Calculated properties

Crystal & System & Method & Remark & NQCC C_Q for ¹⁷O [MHz] \\
\hline
glassy InGaZnO$_{4}$ & O atom (bonded to 1 In, 2 Ga and 1 Zn; 3.33 Å from the defect) at an O vacancy holding one H (charge -1; as H on metal; the missing O was bonded to 2 In, 1 Ga and 1 Zn; nearest metals In at 1.6 Å, In at 2.0 Å, Zn at 2.2 Å, Ga at 3.3 Å and Ga at 3.4 Å) & HSE06 on r²SCAN geometries & such values missed their lab check; a learned potential made the glass; metals trap two of the electrons, and in HSE06 such forms are almost never as stable as charge +1 & 3.24 \\